Formula; Space group; System; Method; Remark; Result
HfGeSi2O8; P3; +0.8% biaxial strain in the (0001) plane; PET-OMAD-S (machine-learned potential); -; "energy relative to the unstrained cell 0.312 meV/atom; mean in-plane stress, positive in tension 0.334 GPa"
Sc₂H₂FBr₃; P3m1; under +4.5% shear between [112̄0] and [0001]; PET-MAD-S 1.6+D3(BJ) (machine-learned potential); -; "energy relative to the unstrained cell 0.942 meV/atom; shear stress 0.407 GPa"
In₅AlP₄Sb₂; Cm; uniaxially strained by +1% along [010]; PBEsol; -; "energy relative to the unstrained cell 0.648 meV/atom; uniaxial stress, positive in tension 0.766 GPa"
Au₄AgCuAl₂ intermetallic; R3̄m; under +4.5% shear between [112̄0] and [11̄00]; EAM (force field); -; "energy relative to the unstrained cell 2.600 meV/atom; shear stress 1.124 GPa"
Hf₂ZrVMn₂Si₄; Cm; uniaxially strained by +1.6% along [010]; PET-OMAD-S (machine-learned potential); -; "energy relative to the unstrained cell 1.950 meV/atom; uniaxial stress, positive in tension 2.713 GPa"
Ag3Sn; P63/mmc; +0.8% biaxial strain in the (10-10) plane; PET-OMat-S (machine-learned potential); -; "energy relative to the unstrained cell 0.500 meV/atom; mean in-plane stress, positive in tension 0.583 GPa"
trirutile Ta₂VO₆; -; (001)-plane biaxial strain: +3%; MACE-MPA-0 (machine-learned potential); not the ground state; "energy relative to the unstrained cell 20.17 meV/atom; mean in-plane stress, positive in tension 8.718 GPa"
FeRu3Al12; Amm2; -0.75% biaxial strain in the (001) plane; SG4; -; "energy relative to the unstrained cell 1.421 meV/atom; mean in-plane stress, positive in tension -1.789 GPa"
La3Mg4Lu; P4/mmm; +0.75% biaxial strain in the (001) plane; MACE-MPA-0 (machine-learned potential); -; "energy relative to the unstrained cell 0.476 meV/atom; mean in-plane stress, positive in tension 0.346 GPa"
SrPd₂AsP₃; Imm2; (010)-plane biaxial strain: +0.8%; PET-OMat-S (machine-learned potential); -; "energy relative to the unstrained cell 1.092 meV/atom; mean in-plane stress, positive in tension 1.043 GPa"
Sc₄Se₃Te₃; R3̄m; (0001)-plane biaxial strain: -0.75%; SevenNet-0+D3(BJ) (machine-learned potential); -; "energy relative to the unstrained cell 0.621 meV/atom; mean in-plane stress, positive in tension -0.528 GPa"
InN; P42/mnm; -1% biaxial strain in the (001) plane; GFN1-xTB (tight binding); -; "energy relative to the unstrained cell 1.101 meV/atom; mean in-plane stress, positive in tension -0.994 GPa"
InGa₄P₄Sb; Imm2; (001)-plane biaxial strain: -1%; PBEsol; -; "energy relative to the unstrained cell 1.769 meV/atom; mean in-plane stress, positive in tension -1.195 GPa"
Ge₆SnSi₃C₆; Pm; (001)-plane biaxial strain: +2%; PBEsol; doubtful: two programs disagree under PBEsol; energy relative to the unstrained cell 11.70 meV/atom
yttrium titanium nitride (YTi₂N₃); I4/mmm; (001)-plane biaxial strain: +1%; TM; -; "energy relative to the unstrained cell 3.209 meV/atom; mean in-plane stress, positive in tension 4.905 GPa"
CsTaAs₂O₈; C2/m; biaxially strained by +1% in the (010) plane, cell otherwise fixed; r2SCAN; -; "energy relative to the unstrained cell 0.176 meV/atom; mean in-plane stress, positive in tension 0.475 GPa"